With rev-vdW-DF2, we obtain for the reaction Hf(N(CH3)2)2N* + H* → Hf(N(CH3)2)N* + HN(CH3)2* on Hf/N-terminated HfN(100) (remark: the program warned about an electronic state; the saddle is only one stage's, and another may be higher; a much lower path may exist; DFT didn't follow the whole path) a length of the breaking Hf-N bond in the transition state of 2.55 Å, a TS N···H distance (bond formation) of 1.41 Å, an absolute value of the transition-state imaginary frequency, frozen slab of 1417 cm⁻¹, a transition-state net Bader charge of the adsorbate of -0.59 e and a ZPE correction to the forward barrier of 0.03 eV.